isolated Ru adatom on Ta(110) whose top layer contains Zn at a fraction of 1/4 by RPBE (remark: the same calculation in r2SCAN+rVV10 missed its lab check on metal adatoms; the added element's arrangement is assumed) -> E<sub>b</sub> of the adatom relative to the free atom (negative = bound) -6.115 eV
amorphous InGaZnO4 of low density (5.24 g/cm³), 96 O atoms, defect-free, quenched sample 4 by DFT-r2SCAN (remark: not checked against measurements; a learned potential made the glass) -> mean initial-state O 1s core-level shift (CLS) of the 15 sites with 2 Ga and 1 Zn nearest neighbours, relative to the mean binding energy of all O sites 0.04 eV, mean initial-state O 1s core-level shift (CLS) of the 3 sites with 1 Ga and 2 Zn nearest neighbours, relative to the mean binding energy of all O sites -0.10 eV, mean initial-state O 1s core-level shift (CLS) of the 3 sites with 1 Ga and 3 Zn nearest neighbours, relative to the mean binding energy of all O sites 0.20 eV, mean initial-state O 1s core-level shift (CLS) of the 16 sites with 2 In and 1 Ga nearest neighbours, relative to the mean binding energy of all O sites -0.14 eV, mean O 1s core-level binding-energy shift for the 5 sites with 2 In, 1 Ga and 1 Zn nearest neighbors (initial state, relative to the mean of all O sites) 0.16 eV, mean initial-state O 1s core-level shift (CLS) of the 5 sites with 2 In and 1 Zn nearest neighbours, relative to the mean binding energy of all O sites -0.09 eV
B-doped layered hexagonal AlN (12.5% of cation sites, layers held flat), no applied stress, one SQS realization with cell contents Al<sub>42</sub>B<sub>6</sub>N<sub>48</sub> by r2SCAN+rVV10 -> average volume per cation 18.99 Å^3, c/a 1.397
electron-induced dipolar dissociation of gaseous SiH(NCO) into SiH⁺ and NCO⁻ by r2SCAN-D4//ωB97X-D3(BJ) (remark: not checked against measurements) -> thermochemical onset at 0 K 9.46 eV
Cl ligand transfer (C5H5)TiCl3(a) + AlH<sub>3</sub>(a) → (C5H5)TiCl2(a) + AlH<sub>3</sub>Cl(a) on the γ-TiAl(110) facet terminated by aluminum by optB88-vdW//rev-vdW-DF2 (remark: the same calculation in rev-vdW-DF2 missed its lab check; the path may rise further; only an estimate, as no saddle converged; further bonds break past the saddle) -> ΔE‡ from the separately adsorbed reactants 0.34 eV
fcc Ir(100) with one surface Ir vacancy per cell, A = 118 Å² per surface cell by LAK + Boltzmann transport (remark: the same calculation in r2SCAN missed its lab check) -> complement of the specularity parameter, 1 - p (0 for specular scattering) 0.529, (ρ<sub>film</sub> − ρ<sub>0</sub>)·t/2 for a thick film with two identical surfaces 3.97 μΩ cm nm, diffuse electron scattering cross section per defect 31.1 Å², increase in ρt over the clean surface, normalized to 1 defect per nm² 2.34 μΩ cm nm
rhombohedral Sb2Te3 (space group R-3m), As on Te's site, on the 6c site with 3 Sb neighbours at a mean 3.00 Å by HSE06 + a hydrogenic model with r2SCAN's band mass (remark: an unsure finite-size correction; spin-orbit coupling matters here, and is left out; this method missed its lab check) -> acceptor level (0/-) above E<sub>v</sub> 0.00 eV, acceptor level (0/-) below E<sub>c</sub> 0.43 eV
C<sub>2</sub>H<sub>3</sub>⁻ formation by dissociative electron capture in gaseous GeH(vinyl) with loss of neutral GeH by B2GP-PLYP-D3(BJ)//ωB97X-D3(BJ) (remark: not checked against measurements) -> thermochemical onset at 0 K 2.59 eV
cubic BAs (space group F-43m), P incorporated on the B sublattice, +2 charge state, 1 × 10²⁰ defects per cm³, excluding phonon scattering by free carriers by HSE06 (partly with r2SCAN force constants) + T-matrix and Boltzmann transport (remark: the same calculation in r2SCAN missed its lab check on dopants that give free carriers; from a small supercell, whose images affect the defect strongly) -> average phonon-defect scattering rate at 1.5 THz due to force-constant changes only 0.042 ns⁻¹, average phonon-defect scattering rate at 2 THz due to force-constant changes only 0.16 ns⁻¹, average phonon-defect scattering rate at 3 THz due to force-constant changes only 1.3 ns⁻¹, average phonon-defect scattering rate at 4 THz due to force-constant changes only 12 ns⁻¹, average phonon-defect scattering rate at 6 THz due to force-constant changes only 37 ns⁻¹, average phonon-defect scattering rate at 8 THz due to force-constant changes only 13 ns⁻¹
Mo(PF<sub>2</sub>)<sub>2</sub>(PF<sub>3</sub>)(ads) on Mo(110) by optB88-vdW//rev-vdW-DF2 (remark: the same calculation in rev-vdW-DF2 missed its lab check; a ligand is bound by another atom than usual; some starts fell apart, so it may be short-lived) -> formation energy relative to Mo(s), HF(g), PH<sub>3</sub>(g) and H<sub>2</sub>(g) -7.74 eV
amorphous SiO<sub>2</sub> film surface with an areal OH density of 4.1/nm², HfCl4 adsorbed on a full inhibitor layer of tris(dimethylamino)(methyl)silane (bound by SiMe(NMe2)3 + H* → SiC5H15N2* + C2H7N; 1.4 per nm²), less one molecule per cell,, 1.45 nm² slab cell, gas phase at 10 Pa by transition-state theory on HSE06-D3(BJ)//r2SCAN+rVV10 (remark: not checked against measurements; one patch of a glass that a learned potential made; the slab has a lower form; with estimated vibrations) -> log10 θ<sub>eq</sub> of the intact molecule at 250 °C, neglecting reactions 0.0
dissociation of adsorbed Ta(CH<sub>3</sub>)<sub>3</sub>(NH<sub>3</sub>)Cl<sub>2</sub> to adsorbed Ta(CH<sub>3</sub>)<sub>2</sub>(NH<sub>3</sub>)Cl<sub>2</sub> and CH<sub>3</sub> on N-terminated ε-TaN(10-11) by optB88-vdW//rev-vdW-DF2 (remark: this method puts whole depositions too far uphill) -> reaction energy with each species adsorbed separately -1.35 eV
SiH3(NMe2) adsorbed on Si0.5Ge0.5(100)-(2×1), with one Cl on each dimer atom, molecular adsorbate, areal density 0.82 nm⁻² by rev-vdW-DF2//r2SCAN+rVV10 (remark: not checked against measurements; one random arrangement of the alloy) -> ΔE<sub>ads</sub> (negative means binding) -0.32 eV
the reaction cyclo[CHCHCHCHCHCHCHCH]* → CHCHCHCHCHCHCHCH* on Cu(111) by RPBE//rev-vdW-DF2 (remark: only an estimate, as no saddle converged) -> apparent activation barrier, referenced to the gas-phase reactant 2.24 eV
orthorhombic TiSi<sub>2</sub> (space group Fddd), freestanding (001) thin film (t = 1.7 nm), a < b < c setting, 8 atomic layers thick, ordered O adlayer on the top surface at 5.1 atoms/nm², T = 300 K, transport along [1-10] by RPBE on rescaled r2SCAN geometries (remark: not checked against measurements) -> ballistic conductance per unit width for a Fermi level shift of -0.2 eV 11.1 G₀/nm, ballistic conductance per unit width for a Fermi level shift of -0.1 eV 10.3 G₀/nm, ballistic conductance per unit width for a Fermi level shift of +0.1 eV 9.51 G₀/nm, ballistic conductance per unit width for a Fermi level shift of +0.2 eV 9.59 G₀/nm
an O vacancy near the interface of amorphous HfO2 on amorphous InGaZnO4, 0.1 Å into the amorphous InGaZnO4 from interface 2, at a site bonded to 2 Hf + 1 In + 1 Zn by DFT-HSE06 (remark: one site in one model; one charge is only metastable; a nearby site is lower; a lower state of another sort isn't counted; a lower structure may be missing; this method missed its lab check; includes rebonding) -> mass-weighted displacement ΔQ between charge states +2 and 0 16.7 amu^½ Å
the gas-phase reaction AlMe2(OiPr) + H2O → AlMe(OH)(OiPr) + CH4 by PBE0-D3(BJ) -> modulus of the imaginary harmonic frequency of the transition structure 1207 cm⁻¹, r‡(O···H), breaking 1.189 angstrom, r‡(Al···C), breaking 2.126 angstrom, transition-state C-H bond length (bond being formed) 1.483 angstrom, transition-state Al-O bond length (bond being formed) 1.866 angstrom
bare W(100), one impact of a neutral 25 eV He atom, incident along the normal, on a line that passes 0.77 Å from W at the top and 1.23 Å from W 1.5 Å below the top, slab at 0 K, depths below the host's highest atom, negative above it by r2SCAN molecular dynamics (remark: one trajectory, not a mean) -> nearest-neighbor distance of the projectile at t = 37.8 fs 3.56 angstrom
polar dissociation of an isolated CoCl(CO)<sub>3</sub> molecule to Co(CO)<sub>3</sub>⁺ and Cl⁻ by electron impact by ωB97M-V//ωB97X-D3(BJ) (remark: not checked against measurements; a ground state's spin is unsure) -> thermochemical onset at 0 K 6.91 eV
wurtzite GaN doped with 16.7% B on the cation sites, (0001) film, -1% biaxial strain, one Ga<sub>40</sub>B<sub>8</sub>N<sub>48</sub> SQS by r2SCAN+rVV10 (remark: not checked against measurements) -> unit-cell parameter a 3.040 angstrom, unit-cell parameter c 5.065 angstrom
amorphous gallium zinc oxide with an atomic Ga:Zn ratio of 1:2, Zn atom (neighbours O at 1.85, 1.94, 1.96 and 2.06 Å; nearest metal Zn at 2.75 Å; 4.87 Å from the defect) at an O vacancy holding one H (charge 0; as H on metal; the missing O was bonded to 2 Ga and 1 Zn; nearest metals Zn at 1.6 Å, Ga at 1.8 Å, Zn at 3.0 Å, Ga at 3.0 Å and Zn at 3.4 Å) by LAK on r2SCAN geometries (remark: a learned potential made the glass; this form is never the stable one in HSE06) -> s-projected atomic spin population (PAW sphere) -0.002 electrons, spin-up minus spin-down p occupancy of the atom's PAW sphere -0.002 electrons, d-orbital spin population in the atom's PAW sphere 0.003 electrons
gas-phase reaction SnCl3(OEt) → SnCl3(OH) + C2H4 by transition-state theory on ωB97M(2)//PBE0-D3(BJ) (remark: not checked against measurements) -> log10 k<sub>uni</sub> (s⁻¹) in the high-pressure limit at 200 °C -12.7, log10 k<sub>uni</sub> (s⁻¹) in the high-pressure limit at 300 °C -7.9, log10 k<sub>uni</sub> (s⁻¹) in the high-pressure limit at 400 °C -4.6
amorphous Al<sub>2</sub>O<sub>3</sub> film surface with an areal OH density of 7.2/nm², reaction MoCl5 → MoCl4* + Cl* at a full inhibitor layer of ethanol (bound by EtOH + OH* → C2H5O* + H2O; 5.4 per nm²), less one molecule per cell,, 1.11 nm² surface unit cell by rev-vdW-DF2//r2SCAN+rVV10 (remark: not checked against measurements; a surface atom is drawn up, over an unknown barrier; one patch of a glass that a learned potential made; the slab has a lower form) -> reaction energy from the separated reactants to the adsorbed products 0.05 eV
bare Ru(0001), tricarbonyl(trimethylenemethane)ruthenium adsorbed on a full inhibitor layer of pentanenitrile (bound by BuCN → C5H8N* + ½ H2; 2.5 per nm²), less one molecule per cell,, 1.57 nm² cell, gas at 10 Pa by transition-state theory on r2SCAN+rVV10 (remark: not checked against measurements; with estimated vibrations) -> log10 θ<sub>eq</sub> of the intact molecule at 250 °C, neglecting reactions 0.0